Simulation summary

## alpha-Al2O3 [R-3c], Os on Al's site, charge +2, spin 3/2, about C3 symmetry, nucleus: Os with 6 O at 1.91 to 1.96 Å, part of the defect and with the most spin
HSE06 results
remark: transition-metal guests' couplings missed their lab check; much of the isotropic part may be the PAW potential's error; the PAW potential made test molecules' isotropic parts too large; the orbital term is left out, and may be large; the isotropic part lacks core polarization; in a test radical the isotropic part was over 25% off the all-electron value
smallest-magnitude principal Os-189 HFCC: -326 MHz
intermediate-magnitude principal value of the ¹⁸⁹Os hyperfine tensor: -328 MHz
principal ¹⁸⁹Os hyperfine coupling constant of largest magnitude: -328 MHz